{"formula": "tetragonal Co2NiAl(100) surface", "sg": "I4/mmm", "case": "7.1 Å slab", "xc": "DFT-PBE", "average nearest-neighbor distance [Å]": 2.439, "film thickness measured between the outermost atomic centers [Å]": 5.428, "smallest interatomic separation [Å]": 2.400}
{"formula": "tetragonal LaCuOSe (lanthanum copper oxyselenide)", "sg": "P4/nmm", "case": "(100) surface, 6.1 Å slab", "xc": "DFT-PBE", "average nearest-neighbor distance [Å]": 2.344, "film thickness measured between the outermost atomic centers [Å]": 4.471, "smallest interatomic separation [Å]": 2.267}
{"formula": "Ta2NbSi6", "case": "(001)-cut slab, ~13 Å slab cut parallel to {0001} of the hexagonal parent structure, with W occupying the outermost Ta sites", "xc": "DFT-PBEsol", "average nearest-neighbor distance [Å]": 2.542, "thickness between the outermost atoms [Å]": 11.10, "substituent–host nearest-neighbor distance in the film [Å]": 2.435}
{"formula": "monoclinic LiBiCl4", "sg": "C2/m", "case": "two-dimensional crystal, 2 ML", "xc": "PBE+D3(BJ)", "average nearest-neighbor distance [Å]": 2.631, "thickness between the outermost atoms [Å]": 9.052, "average spacing between neighboring layers [Å]": 5.926}
{"formula": "NbN (niobium nitride)", "case": "(10-10)-cut slab, t ≈ 8 Å, outermost Nb atoms replaced with Hf", "xc": "DFT-PBE", "average nearest-neighbor distance [Å]": 2.168, "thickness between the outermost atoms [Å]": 6.595, "substituent–host nearest-neighbor distance in the film [Å]": 2.155}
{"formula": "3R-MoSSe", "sg": "R3m", "case": "two-dimensional crystal, 2 ML", "xc": "PBE+D3(BJ)", "average nearest-neighbor distance [Å]": 2.446, "thickness between the outermost atoms [Å]": 9.402, "average spacing between neighboring layers [Å]": 6.160}
{"formula": "ordered Sn0.5Si0.5O2", "case": "(010)-cut slab, ~9 Å thick ({100} of the parent tetragonal lattice), outermost O replaced by S", "xc": "DFT-PBEsol", "average nearest-neighbor distance [Å]": 1.834, "thickness between the outermost atoms [Å]": 10.82, "substituent–host nearest-neighbor distance in the film [Å]": 2.151}
{"formula": "AlN", "sg": "F-43m", "case": "(110) surface, 6.2 Å film", "xc": "DFT-r2SCAN", "average nearest-neighbor distance [Å]": 1.817, "film thickness measured between the outermost atomic centers [Å]": 4.595, "smallest interatomic separation [Å]": 1.780}
{"formula": "trigonal BeCl2 (beryllium chloride)", "sg": "P-3m1", "case": "two-dimensional crystal, 4 ML", "xc": "PBE+D3(BJ)", "average nearest-neighbor distance [Å]": 2.249, "thickness between the outermost atoms [Å]": 19.77}
{"formula": "orthorhombic ordered W0.5Mo0.5(010) surface", "sg": "Cmmm", "case": "9.0 Å slab", "xc": "DFT-PBE", "average nearest-neighbor distance [Å]": 2.678, "film thickness measured between the outermost atomic centers [Å]": 6.583, "smallest interatomic separation [Å]": 2.673}
{"formula": "Cd2SSe", "sg": "P3m1", "case": "(11-20) surface, 4.2 Å film", "xc": "DFT-PBEsol", "average nearest-neighbor distance [Å]": 2.480, "film thickness measured between the outermost atomic centers [Å]": 2.716, "smallest interatomic separation [Å]": 2.447}
{"formula": "monoclinic PtPdTe4(001) surface", "sg": "P2_1/c", "case": "9.9 Å slab", "xc": "DFT-PBEsol", "average nearest-neighbor distance [Å]": 2.679, "film thickness measured between the outermost atomic centers [Å]": 8.369, "smallest interatomic separation [Å]": 2.656}
{"formula": "rhombohedral CdAl(10-10) surface", "sg": "R-3m", "case": "3.4 Å slab", "xc": "DFT-PBEsol", "average nearest-neighbor distance [Å]": 2.719, "film thickness measured between the outermost atomic centers [Å]": 3.778, "smallest interatomic separation [Å]": 2.633}
{"formula": "W", "case": "(111) film, about 7 Å thick, with Au for the outermost W", "xc": "DFT-PBE", "average nearest-neighbor distance [Å]": 2.628, "thickness between the outermost atoms [Å]": 6.369, "substituent–host nearest-neighbor distance in the film [Å]": 2.778}
{"formula": "monoclinic ordered Si1.5Ge0.5C(100) surface", "sg": "C2", "case": "5.1 Å slab", "xc": "DFT-PBE", "average nearest-neighbor distance [Å]": 1.964, "film thickness measured between the outermost atomic centers [Å]": 4.920, "smallest interatomic separation [Å]": 1.829}
{"formula": "trigonal Au2CuSn3(10-10) surface", "sg": "P-3m1", "case": "3.7 Å slab", "xc": "DFT-PBEsol", "average nearest-neighbor distance [Å]": 2.647, "film thickness measured between the outermost atomic centers [Å]": 2.215, "smallest interatomic separation [Å]": 2.586}
{"formula": "trigonal ScInGaN3(11-20) surface", "sg": "P3m1", "case": "6.3 Å slab", "xc": "DFT-PBEsol", "average nearest-neighbor distance [Å]": 2.035, "film thickness measured between the outermost atomic centers [Å]": 4.934, "smallest interatomic separation [Å]": 1.908}
{"formula": "W6C5", "sg": "C2/m", "case": "(110) surface, 4.4 Å film", "xc": "DFT-PBEsol", "average nearest-neighbor distance [Å]": 2.016, "film thickness measured between the outermost atomic centers [Å]": 3.136, "smallest interatomic separation [Å]": 1.969}
{"formula": "tetragonal Ni3IrGe2Si2(100) surface", "sg": "I4mm", "case": "11.6 Å slab", "xc": "DFT-PBE", "average nearest-neighbor distance [Å]": 2.388, "film thickness measured between the outermost atomic centers [Å]": 9.537, "smallest interatomic separation [Å]": 2.311}
{"formula": "tetragonal Cu4TiS4(001) surface", "sg": "I-42m", "case": "16.0 Å slab", "xc": "DFT-PBE", "average nearest-neighbor distance [Å]": 2.309, "film thickness measured between the outermost atomic centers [Å]": 13.48, "smallest interatomic separation [Å]": 2.249}
{"formula": "hexagonal TiO2 (titanium dioxide)", "sg": "P6_222", "case": "(10-11) surface, 3.9 Å slab", "xc": "DFT-r2SCAN", "average nearest-neighbor distance [Å]": 1.871, "film thickness measured between the outermost atomic centers [Å]": 2.007, "smallest interatomic separation [Å]": 1.868}
{"formula": "orthorhombic TiMo(100) surface", "sg": "Cmmm", "case": "9.5 Å slab", "xc": "DFT-PBE", "average nearest-neighbor distance [Å]": 2.622, "film thickness measured between the outermost atomic centers [Å]": 7.825, "smallest interatomic separation [Å]": 2.573}
{"formula": "GeSnSTe", "sg": "R3m", "case": "(11-20) surface, 4.2 Å film", "xc": "DFT-PBE", "average nearest-neighbor distance [Å]": 2.598, "film thickness measured between the outermost atomic centers [Å]": 1.953, "smallest interatomic separation [Å]": 2.456}
{"formula": "monoclinic Hg2As3I(001) surface", "sg": "C2/c", "case": "4.2 Å slab", "xc": "DFT-PBE", "average nearest-neighbor distance [Å]": 2.605, "film thickness measured between the outermost atomic centers [Å]": 2.499, "smallest interatomic separation [Å]": 2.467}
{"formula": "monoclinic BiSb3Se3Te3(010) surface", "sg": "Cm", "case": "8.3 Å slab", "xc": "DFT-PBE", "average nearest-neighbor distance [Å]": 2.706, "film thickness measured between the outermost atomic centers [Å]": 9.893, "smallest interatomic separation [Å]": 2.570}
{"formula": "rhombohedral TlIn(11-20) surface", "sg": "R-3m", "case": "5.2 Å slab", "xc": "DFT-PBE", "average nearest-neighbor distance [Å]": 3.400, "film thickness measured between the outermost atomic centers [Å]": 3.665, "smallest interatomic separation [Å]": 3.335}
{"formula": "PtCuAl4", "sg": "R-3m", "case": "(11-20) surface, 6.2 Å film", "xc": "DFT-PBEsol", "average nearest-neighbor distance [Å]": 2.471, "film thickness measured between the outermost atomic centers [Å]": 4.082, "smallest interatomic separation [Å]": 2.446}
{"formula": "trigonal Pt3SSe2Te3", "sg": "P3m1", "case": "two-dimensional crystal, 2 ML", "xc": "PBE+D3(BJ)", "average nearest-neighbor distance [Å]": 2.587, "thickness between the outermost atoms [Å]": 27.35, "average spacing between neighboring layers [Å]": 14.69}
{"formula": "Ga3PAsSb", "sg": "Imm2", "case": "(100) surface, 10.1 Å film", "xc": "DFT (LDA)", "average nearest-neighbor distance [Å]": 2.411, "film thickness measured between the outermost atomic centers [Å]": 8.899, "smallest interatomic separation [Å]": 2.310}
{"formula": "rhombohedral GaAlO3(11-20) surface", "sg": "R3c", "case": "4.9 Å slab", "xc": "DFT-PBE", "average nearest-neighbor distance [Å]": 1.847, "film thickness measured between the outermost atomic centers [Å]": 4.330, "smallest interatomic separation [Å]": 1.771}
{"formula": "beta-MoSi2", "sg": "P6222", "case": "(0001) surface, 4.4 Å film", "xc": "DFT-PBEsol", "average nearest-neighbor distance [Å]": 2.500, "film thickness measured between the outermost atomic centers [Å]": 2.194, "smallest interatomic separation [Å]": 2.500}
{"formula": "cubic ReSTe(001) surface", "sg": "F-43m", "case": "15.0 Å slab", "xc": "DFT-PBEsol", "average nearest-neighbor distance [Å]": 2.462, "film thickness measured between the outermost atomic centers [Å]": 13.19, "smallest interatomic separation [Å]": 2.268}